r²SCAN predicts that Sr2MgPt3Al4 [P-4m2] has an enthalpy of formation of -0.83 eV/atom. r²SCAN gives RhF4 [Fdd2] an on-site magnetic moment m_Rh of 0.51 Bohr magnetons. r²SCAN predicts that La3Ga3Al2 [Cmcm] has a resistivity–mean free path product along the worst axis of 102 ×10⁻¹⁶ Ω m². r2SCAN+rVV10 predicts that LiTl2PaTe4 [P2/m] has an enthalpy of formation of -0.77 eV/atom. r²SCAN gives Ca2ZnSi [P21/m] a N(EF) of 0.12 per eV per atom. r²SCAN gives LaMg2PtSi [I4mm] a resistivity–mean free path product along the worst axis of 17.8 ×10⁻¹⁶ Ω m². r2SCAN+U predicts that Ag2Ni3F8 [C2/m] has an elastic modulus c11 of 90.4 GPa, an elastic modulus c12 of 47.2 GPa, an elastic modulus c13 of 58.5 GPa, an elastic modulus c22 of 102 GPa, an elastic modulus c23 of 53.5 GPa and an elastic modulus c33 of 103 GPa. r2SCAN+rVV10 gives Cs3ScSb2 [Ibam] an electron effective mass along the a axis of 0.60 m₀, an electron effective mass along b of 0.89 m₀ and an electron effective mass along the c axis of 1.1 m₀.